Computed values

the reaction SiF3N(CH3)2* → SiF2N(CH3)2* + F* on Si-terminated C49-TiSi2(021) (axes a < c < b) by rev-vdW-DF2 (remark: DFT didn't follow the whole path) => d(Si–F) at the transition state for the bond being cleaved 1.63 Å, TS imaginary mode frequency with a frozen slab (absolute value) 83 cm-1, q_Bader(ads) at the TS -0.32 e, ZPE(TS) − ZPE(reactant state) 0.00 eV
SiFCH3* dissociation to SiCH3* + F* on the NiSi(111) surface exposing both Ni and Si by rev-vdW-DF2 => d(Si–F) at the transition state for the bond being cleaved 2.01 Å, TS imaginary mode frequency with a frozen slab (absolute value) 117 cm-1, q_Bader(ads) at the TS -0.52 e, ZPE(TS) − ZPE(reactant state) -0.02 eV